DFT results

diamond cubic silicon, complex of an interstitial Li atom and the vacancy, overall spin moment 3 μB when the defect charge is 0, 2 μB when it is -1 by DFT-HSE06 (remark: the spin is unsure; such energies were too low in their lab check) -> vertical emission energy for radiative electron capture at charge state 0 0.27 eV, vertical photoionization energy for electron emission from charge state -1 0.62 eV, E_em^vert (h⁺ capture, initial q = -1) 0.52 eV, E_opt (vertical), hole photoionization to the valence band from charge 0 0.87 eV
CuAu-I ordered GaInAs2 (P-4m2, no. 115), In-on-As antisite defect, overall spin moment 1 μB when the defect charge is +1, 0 μB when it is 0 by HISS (remark: such values missed their lab check) -> vertical emission energy for radiative electron capture at charge state +1 0.35 eV, vertical photoionization energy for electron emission from charge state 0 0.88 eV, E_em^vert (h⁺ capture, initial q = 0) 0.07 eV, E_opt (vertical), hole photoionization to the valence band from charge +1 0.59 eV
β-silicon nitride (P6_3/m, no. 176), Si-site Mg, overall spin moment 2 μB when the defect charge is 0, 1 μB when it is -1 by HISS (remark: such values missed their lab check) -> vertical emission energy for radiative electron capture at charge state 0 4.63 eV, E_opt (vertical), hole photoionization to the valence band from charge 0 1.99 eV
4H-silicon carbide, Si-site Cd, Si(h) site, total magnetization 2 μ_B (q = 0) and 1 μ_B (q = -1) by DFT-r2SCAN (remark: such energies were too low in their lab check) -> vertical emission energy for radiative electron capture at charge state 0 1.70 eV, vertical photoionization energy for electron emission from charge state -1 2.17 eV, E_em^vert (h⁺ capture, initial q = -1) 0.43 eV, E_opt (vertical), hole photoionization to the valence band from charge 0 0.91 eV
monoclinic HfO2 (P21/c), N on O's site, on the O site with 3 Hf neighbours at a mean 2.08 Å, net spin 0 μB at charge +5 and 1 μB at charge +4 by DFT-HSE06 (remark: it has rearranged away from the named sites; an unsure charge correction; such energies were too low in their lab check) -> vertical emission energy for radiative electron capture at charge state +5 3.72 eV
m-zirconia, vacant O site, on O bonded to 4 Zr at 2.21 Å on average, magnetization 1 μB per cell at charge +1 and 0 μB per cell at charge 0, not the lowest-energy form at charge +1 by DFT-HSE06 (remark: such energies were too low in their lab check) -> vertical emission energy for radiative electron capture at charge state +1 0.71 eV, vertical photoionization energy for electron emission from charge state 0 2.50 eV
InGaZnO4 (P2/m), vacancy of Ga next to a vacancy of O, with its cations ordered, on the O site with 2 Ga + 2 Zn neighbours at a mean 1.99 Å, net spin 1 μB at charge +2 and 2 μB at charge +1, in a metastable form at charge +2 by HISS (remark: may be a broken-symmetry spin state; one charge is never the lowest (negative U); such values missed their lab check) -> vertical emission energy for radiative electron capture at charge state +2 1.84 eV, E_opt (vertical), hole photoionization to the valence band from charge +2 2.20 eV
β-gallium oxide, vacant Ga site, on Ga bonded to 4 O at 1.84 Å on average, magnetization 1 μB per cell at charge -2 and 0 μB per cell at charge -3, not the lowest-energy form at charge -2 by HISS (remark: one charge is never the lowest (negative U); such values missed their lab check) -> vertical emission energy for radiative electron capture at charge state -2 1.37 eV, vertical photoionization energy for electron emission from charge state -3 4.33 eV
alpha-quartz silica, interstitial C atom, overall spin moment 1 μB when the defect charge is +1, 0 μB when it is 0 by DFT-r2SCAN (remark: one charge is never the lowest (negative U); the same atoms are lower as another defect; such energies were too low in their lab check) -> vertical emission energy for radiative electron capture at charge state +1 3.56 eV, vertical photoionization energy for electron emission from charge state 0 5.91 eV, E_em^vert (h⁺ capture, initial q = 0) 0.70 eV, E_opt (vertical), hole photoionization to the valence band from charge +1 3.05 eV
wurtzite GaN (P63mc), K on Ga's site, net spin 1 μB at charge +1 and 2 μB at charge 0 by DFT-r2SCAN (remark: the spin is unsure; may be a broken-symmetry spin state; such energies were too low in their lab check) -> vertical emission energy for radiative electron capture at charge state +1 1.77 eV, E_opt (vertical), hole photoionization to the valence band from charge +1 0.60 eV
zincblende gallium arsenide (F-43m, no. 216), complex of a vacant As site and Ga-site Si, overall spin moment 1 μB when the defect charge is +1, 0 μB when it is 0 by DD-r2SCAN (remark: one charge is never the lowest (negative U); such values missed their lab check) -> vertical emission energy for radiative electron capture at charge state +1 0.67 eV, vertical photoionization energy for electron emission from charge state 0 1.26 eV, E_em^vert (h⁺ capture, initial q = 0) 0.09 eV, E_opt (vertical), hole photoionization to the valence band from charge +1 0.68 eV
A-lanthanum oxide, La-site Mn, overall spin moment 2 μB when the defect charge is +4, 1 μB when it is +3 by DFT-HSE06 (remark: the spin is unsure; may be a broken-symmetry spin state; such energies were too low in their lab check) -> vertical emission energy for radiative electron capture at charge state +4 3.66 eV